First-principles data

| formula | case | functional | remark | result |
|---|---|---|---|---|
| the reaction Rh(CH2CHCH2)3* → Rh(CH2CHCH2)2* + CH2CHCH2* on Rh(211) precovered with 7.3 CO per nm² | 1.78 nm² cell | optB88-vdW//rev-vdW-DF2 | the same calculation in rev-vdW-DF2 missed its lab check on clean surfaces' barriers; an adsorbed state may be short-lived | activation barrier relative to the adsorbed reactant 0.02 eV |
| reaction AlH2(N(CH3)2)* → AlH2* + N(CH3)2* on Al/Cu-terminated θ-CuAl2(101) | - | optB88-vdW//rev-vdW-DF2 | the same calculation in rev-vdW-DF2 missed its lab check | activation barrier relative to the adsorbed reactant 0.73 eV; transition-state level on the energy profile, with the gas-phase reactant as zero -1.28 eV |
| dissociation of adsorbed CCCHCHO into adsorbed CHCHCC and O on Ir(100) | - | RPBE//rev-vdW-DF2 | - | activation barrier relative to the adsorbed reactant 0.97 eV |
| the reaction H2O* → OH* + H* on Ru(0001) precovered with 1.3 hfac per nm² | 1.59 nm² cell, hfac: hexafluoroacetylacetonate | RPBE//rev-vdW-DF2 | the barrier may be too high, as the path starts above the reactants' lowest state | activation barrier relative to the adsorbed reactant 1.33 eV; reverse activation barrier from the separately adsorbed products 1.33 eV |
| dissociation of adsorbed SiBr₂Cl₂ into adsorbed SiBrCl₂ and Br on Mo/Si-terminated tetragonal MoSi₂(110) | - | optB88-vdW//rev-vdW-DF2 | the same calculation in rev-vdW-DF2 missed its lab check; the saddle has no imaginary mode on a rigid slab; the barrier may be too low, as DFT didn't follow the whole path | activation barrier relative to the adsorbed reactant 0.28 eV; transition-state level on the energy profile, with the gas-phase reactant as zero -2.03 eV |
| loss of one H atom from adsorbed CH₃N(CH₂)CH₃ to the Al/Ru-terminated RuAl(110) surface, leaving CH₃N(CH)CH₃* and H* | - | r²SCAN+rVV10//rev-vdW-DF2 | the same calculation in rev-vdW-DF2 missed its lab check; the slab's lower magnetic state isn't used | activation barrier relative to the adsorbed reactant 0.22 eV |
| the reaction Al(CH2CHCH2)(C2H5)* → Al(C2H5)* + CH2CHCH2* on Al-terminated NiAl(100) | - | optB88-vdW//rev-vdW-DF2 | the same calculation in rev-vdW-DF2 missed its lab check | activation barrier relative to the adsorbed reactant 0.10 eV |
| dissociation of adsorbed MoF₆ into adsorbed MoF₅ and F on NH-precovered Mo(321) (10.8 NH per nm²) | lateral cell area: 1.11 nm² | optB88-vdW//rev-vdW-DF2 | the same calculation in rev-vdW-DF2 missed its lab check on clean surfaces' barriers; the layer rearranges into a higher form than its reference, and a lower one may exist; further bonds break past the saddle | activation barrier relative to the adsorbed reactant 1.23 eV; transition-state level on the energy profile, with the gas-phase reactant as zero -1.53 eV |
| reaction Ti(CH3)2Cp2* → Ti(CH3)2(Cp)* + (Cp)* on Si-terminated C54-TiSi2(111) precovered with 13.2 H per nm² | lateral cell area: 1.82 nm² | r²SCAN+rVV10//rev-vdW-DF2 | the same calculation in rev-vdW-DF2 missed its lab check on clean surfaces' barriers; the surface itself rearranges; the layer rearranges into a lower form than its reference; the layer has a lower arrangement that the search missed; counts from the reactant's rearranged layer; the top may be too high, as its layer is in a higher form than the reactant's; the search may have missed a lower arrangement of the layer; may include a further rebuilding of the surface; a lower path may have been missed | activation barrier relative to the adsorbed reactant 1.91 eV |
| Si₃H₈* → SiH₃SiH₂SiH₂* + H* on the Si-terminated CoSi₂(111) surface with 3.6 CO/nm² preadsorbed | lateral cell area: 1.12 nm² | r²SCAN+rVV10//rev-vdW-DF2 | the same calculation in rev-vdW-DF2 missed its lab check on clean surfaces' barriers | activation barrier relative to the adsorbed reactant 0.50 eV; reverse activation barrier from the separately adsorbed products 1.41 eV; transition-state level on the energy profile, with the gas-phase reactant as zero 0.03 eV |